| Formula | Space group | System | Theory | Result |
|---|---|---|---|---|
| Ba4IrO6 | R-3c, no. 167 | - | HSEsol | net magnetic moment 0.1 μB per atom |
| Na4O5U | I4/m, no. 87 | - | hybrid DFT (HSE06) | calculated smallest direct gap 4.178 eV |
| Hf3In | P63/mmc | - | optB86b-vdW | volume 21 Å³ per atom |
| ordered Sc4.5Al1.5N | P-3m1, no. 164 | +3% equibiaxial strain in (0001) | mBEEF | density of states within about 0.4 eV of the Fermi level 0.812 states/eV per atom |